Calculations on an O atom (bonded to 1 In and 3 Zn at 1.98 to 2.17 Å) in amorphous In-Ga-Zn-O (In:Ga:Zn = 5:1:6) (undefected host, quenched structure no. 2) with r2SCAN with semicore states (remark: such values missed their lab check; a learned potential made the glass) yield a quadrupole coupling C_Q of ¹⁷O of -4.97 MHz.

Calculations on the surface dissociation step AlHI2* + * → AlHI* + I* on Al/Co-terminated CoAl(110) with r2SCAN+rVV10//rev-vdW-DF2 (remark: the same calculation in rev-vdW-DF2 missed its lab check; an adsorbate has partly split; the barrier may be too low, as DFT didn't follow the whole path; the slab's lower magnetic state isn't used) yield an activation barrier from the adsorbed reactant of 0.27 eV.

With r2SCAN+rVV10//rev-vdW-DF2, we obtain for the reaction 2 Ni(acac)2(g) + SiHCl3(g) + 15 H2(g) → Ni2Si(s) + 10 C2H4(g) + 3 HCl(g) + 8 H2O(g) (acac: acetylacetonate) (remark: this method missed its lab check, putting depositions too far uphill) an electronic reaction energy of 2.09 eV, a reaction free energy with each gas at 1 bar (200 °C) of -0.42 eV, a reaction free energy with each gas at 1 bar (300 °C) of -1.29 eV and a reaction free energy with each gas at 1 bar (400 °C) of -2.09 eV.

With r2SCAN + Boltzmann transport with a constant mean free path, we obtain for cubic zirconium trialuminide (geometry optimized at the r²SCAN level) (remark: not checked against measurements) a transverse orbital magnetoresistance Δρ/ρ (averaged over three axes, with field times mean free path at 100 T nm) of 1.0 %, a transverse orbital magnetoresistance Δρ/ρ (averaged over three axes, with field times mean free path at 1000 T nm) of 32 %, a longitudinal orbital magnetoresistance Δρ/ρ (averaged over three axes, with field times mean free path at 100 T nm) of 0.59 % and a longitudinal orbital magnetoresistance Δρ/ρ (averaged over three axes, with field times mean free path at 1000 T nm) of 12 %.

With hybrid DFT (HSE06), we obtain for Cu on Hf's site in monoclinic HfO2 (P21/c) (net spin 1 μB at charge 0 and 2 μB at charge -1, in a metastable form at charge -1) (remark: the same atoms are lower as another defect; such values missed their lab check) an emission width at 0 K (electron capture at charge 0) of 0.57 eV.

Calculations on the SiH4/InAs(110) adsorption system with a bare substrate (non-dissociative adsorption, θ = 0.64 nm⁻²) with r2SCAN+rVV10 yield a deformation energy of the surface of 0.01 eV, a deformation energy of the adsorbate of 0.01 eV, an interaction energy of the deformed adsorbate and surface of -0.35 eV, a nonlocal dispersion term of the adsorption energy of -0.15 eV, a zero-point energy change on adsorption of 0.03 eV and a highest harmonic wavenumber of the adsorbate of 2254 cm-1.

With PBE0-D3(BJ)//ωB97X-D3(BJ), we obtain for the gas-phase dissociative ionization e⁻ + n-C3F7OCF=CF2 → CF2OCFCF2 + C2F5⁺ + 2 e⁻ (parent molecule: perfluoro(propyl vinyl ether)) a thermochemical threshold energy at 0 K of 12.89 eV.

With DFT-PBEsol, we obtain for oxygen-deficient ferroelectric o-phase HfO2 (Pca2_1), uncompensated, O-site vacancy fraction 3.12% ((111) film, ε_biaxial = -2%, Hf32O62 per cell, monodomain, long axis ∥ x_1, P (vs. fluorite) along +x_3) (remark: not checked against measurements) an elastic constant C44 of 94 GPa, an elastic constant C55 of 102 GPa and an elastic constant C66 of 143 GPa.

Calculations on an O atom (neighbours Ga at 1.84 Å (which has 3 O), Zn at 1.92 Å (4 O), Zn at 1.96 Å (4 O); 2.9 Å from the defect) at an O vacancy (charge +1; the missing O was bonded to 1 Ga and 2 Zn; nearest metals Ga at 1.8 Å, Zn at 1.9 Å, Zn at 2.6 Å, Zn at 2.8 Å and Zn at 2.9 Å) in amorphous ternary oxide containing gallium and zinc in a mole ratio of 1 to 5 with HSE06 on r2SCAN geometries (remark: not checked against measurements; a learned potential made the glass; this form is never the stable one in HSE06) yield an isotropic ¹⁷O hyperfine coupling of -45.3 MHz, a principal ¹⁷O hyperfine value (smallest in size) of -32.7 MHz, a principal ¹⁷O hyperfine value (middle in size) of -33.3 MHz and a principal ¹⁷O hyperfine value (largest in size) of -69.8 MHz.

Calculations on P on Si's site next to interstitial F in α-quartz SiO2 (P3221) (charge +1, spin 1/2, about C1 symmetry, nucleus: P with 4 O at 1.51 to 1.53 Å, part of the defect, 6.15 Å from the atom with the most spin) with hybrid DFT (HSE06) (remark: HSE06, which gave the structure, may spread the hole too far; the isotropic part lacks core polarization) yield a principal ³¹P hyperfine value (smallest in size) of -0.14 MHz, a principal ³¹P hyperfine value (middle in size) of -0.23 MHz and a principal ³¹P hyperfine value (largest in size) of 0.29 MHz.

Calculations on an O atom (bonded to 2 In and 2 Ga; 3.30 Å from the defect) at interstitial H (charge -1; as a hydroxyl; nearest metals In at 2.4 Å, In at 2.6 Å, In at 2.6 Å, Ga at 2.7 Å and In at 3.0 Å) in amorphous In-Ga-Zn oxide (In:Ga:Zn = 5:1:3) with HSE06 on r2SCAN geometries (remark: such values missed their lab check; a learned potential made the glass; the structure isn't a minimum in HSE06; it may ionize in a larger cell; metals trap two of the electrons, and in HSE06 such forms are almost never as stable as charge +1) yield a quadrupole coupling C_Q of ¹⁷O of -2.38 MHz.

Calculations on the reaction cod* → cyclo[CCH2CH2CHCHCH2CH2CH]* + H* on Rh(211) (cod: 1,5-cyclooctadiene) with r2SCAN+rVV10//rev-vdW-DF2 (remark: the same calculation in rev-vdW-DF2 missed its lab check; the slab's lower magnetic state isn't used) yield an activation barrier from the adsorbed reactant of 0.39 eV and an energy of the transition state relative to the gas-phase reactant of -2.77 eV.

Calculations on an O atom (bonded to C and Hf; accepting an H bond from N; one of 4 alike) of intact adsorbed Hf(OiPr)4 on β-Si3N4 (0001) facet functionalized with NH2 at 6.0/nm² and NH at 6.0/nm² (areal coverage of 0.67 per square nanometer) with r2SCAN+rVV10 yield a bond length O-C of 1.41 Å, a bond length O-Hf of 1.98 Å, a hydrogen-bond length from H to its acceptor (accepted from N) of 2.19 Å and a height above the adsorbate-free surface's top heavy atom of 2.1 Å.

Calculations on ZnO (wurtzite), Li content 8.33% and Sc content 8.33% of cation sites (fully relaxed, single Zn40Li4Sc4O48 SQS) with DFT-PBEsol (remark: not checked against measurements) yield a static permittivity perpendicular to c (at fixed strain) of 9.55 and a static permittivity along c (at fixed strain) of 11.94.

With r2SCAN+rVV10, we obtain for tetragonal (P42/nmc) Hf0.5Zr0.5O2 with Al on 6.25% of the cation sites and compensating vacancies on 1.56% of the O sites (clamped to the polar phase's (001) plane at +1% biaxial strain, in its own lowest orientation, one quasi-random Hf15Zr15Al2O63 cell) (remark: the tetragonal cell is distorted, and is tetragonal only on average) a density of 7.830 g/cm³ and an effective polar phonon frequency of 270 cm-1.

Calculations on Ru(0001) with adsorbed Ru(C2H4) with RPBE//rev-vdW-DF2 (remark: the same calculation in rev-vdW-DF2 missed its lab check) yield a formation energy (against Ru(s), CH4(g) and H2(g)) of 3.11 eV.

With RPBE//rev-vdW-DF2, we obtain for the elementary step RuH(PF3)2* → RuH(PF3)* + PF3* on the Ru/Si-terminated (110) surface of RuSi in the CsCl structure type (remark: this method puts whole depositions too far uphill) a reaction energy (each species adsorbed separately) of 0.09 eV.

With RPBE//r2SCAN+rVV10, we obtain for the etch step *GaF + HF(g) → *GaF-F + H (on 1 N) (HF splitting its H-F bond) on GaN(0001), with three F for every four top Ga atoms (at a site where one N atom starts bonded to Ga at 1.95, Ga at 1.95, Ga at 1.95, Ga at 1.97 Å, 1.05 nm² cell) (remark: not checked against measurements; the polar slab has an unscreened field) an adsorption energy before reaction (negative if bound) of -0.44 eV and a reaction energy (from the separated reactants to the product) of 0.34 eV.

With r2SCAN+rVV10//rev-vdW-DF2, we obtain for the reaction MoF6(g) + 3/4 Si2Cl6(g) + 9/4 H2(g) → Mo(s) + 3/2 SiF4(g) + 9/2 HCl(g) (remark: this method missed its lab check, putting depositions too far uphill) an electronic reaction energy of -3.07 eV, a reaction free energy with each gas at 1 bar (200 °C) of -4.46 eV, a reaction free energy with each gas at 1 bar (300 °C) of -4.74 eV and a reaction free energy with each gas at 1 bar (400 °C) of -5.02 eV.

Calculations on the gas-phase reaction Al(CH3)3 + HOSiH2OSiH2OH → Al(OSiH2OSiH2OH)(CH3)2 + CH4 (path: proton relay through the neighboring OH; second reactant: a molecular model of a pair of neighbouring silanols; surface modeled: silica) with ωB97M-V//ωB97X-D3(BJ) yield a Eckart tunneling factor at the highest transition state (100 °C) of 1, a Eckart tunneling factor at the highest transition state (200 °C) of 1, a Eckart tunneling factor at the highest transition state (300 °C) of 1 and a Eckart tunneling factor at the highest transition state (400 °C) of 1.

With ωB97M-V//ωB97X-D3(BJ), we obtain for gaseous MoCp(allyl) (name: (allyl)(cyclopentadienyl)molybdenum) (remark: a ground state's spin is unsure) a ground-state spin multiplicity of 3.

Calculations on the reaction Ta(CH3O)5(g) + 4 [AlCl3]2(g) + 7 H2(g) → Al3Ta(s) + 5 Al(CH3O)Cl2(g) + 14 HCl(g) with RPBE//rev-vdW-DF2 (remark: this method missed its lab check, putting depositions too far uphill) yield an electronic reaction energy of 15.76 eV, a reaction free energy with each gas at 1 bar (200 °C) of 10.20 eV, a reaction free energy with each gas at 1 bar (300 °C) of 9.07 eV and a reaction free energy with each gas at 1 bar (400 °C) of 7.96 eV.

With DFT (r2SCAN), we obtain for an O atom (bonded to 3 Ga at 1.88 to 1.93 Å) in low-density amorphous InGaZnO4 (5.53 g/cm³) (undefected host, quenched structure no. 7) (remark: such values missed their lab check; a learned potential made the glass) a quadrupole coupling C_Q of ¹⁷O of 5.12 MHz and a field-gradient asymmetry η of 0.60.

Calculations on the reaction Ni(Me-amd)* + H* → Ni* + HMe-amd* on Ni(111) (HMe-amd: N,N'-dimethylacetamidine, Me-amd: N,N'-dimethylacetamidinate) with r2SCAN+rVV10//rev-vdW-DF2 (remark: this method puts whole depositions too far uphill) yield a reaction energy (each species adsorbed separately) of 0.63 eV.